clean (111) facet of bixbyite-structured In₂O₃, surface In atom (bonded to 5 O, and to O of the adsorbate; 0.9 Å below the adsorbate-free surface's top heavy atom) beside intact adsorbed iPrOH, coverage = 0.56/nm2
functional: HSE06 ΔSCF on r2SCAN+rVV10 geometries
remark: its calibration, in a metal, may not carry over
binding energy Eb of the indium 3d5/2 level with respect to the vacuum level of the surface without adsorbates (calibrated to one measured line): 449.32 eV